Computed values

NbCrW4CN5 (space group Pm, monoclinic)
functional: r²SCAN+rVV10
net spin moment: 0.2 μB/atom

CuCl2, freestanding sheet, +2.4% uniaxial strain in its plane, at right angles to a shortest lattice vector
functional: r²SCAN+D4
electron affinity χ: 6.3 eV

Ba2LaTaO6 (space group Pmm2, orthorhombic)
functional: AM05
remark: doubtful: it includes the strain energy of another functional's geometry
formation energy: -2.9 eV/atom

Pb2YFe3O8 (space group P4/mmm, tetragonal)
functional: GAM
net spin moment: 1.0 μB/atom

Sc2NbAs3 (space group I4/mmm, tetragonal)
functional: PBEsol+DMFT
largest persistent d-electron local moment in the paramagnet: 0.354 μ_B
instantaneous d-shell moment (maximum over sites): 1.798 μ_B
quasiparticle mass enhancement factor m*/mb: 1.185

LaFeO3 (space group P4/mbm, tetragonal)
functional: TM
net spin moment: 0.6 μB/atom
experimental value: LaFeO3 (orthorhombic perovskite, Pnma): saturation moment per atom = 0.0088 μB (single crystal, in a saturating field, weak ferromagnetic moment of canted antiferromagnet, bulk)

C6H16Al2Cl4N2 (space group P-1)
functional: r²SCAN+D3(BJ)
volume: 11 Å³/atom

HfNb2MoS8 (space group Imm2)
functional: DFT (LDA)
calculated energy band gap: 0.0 eV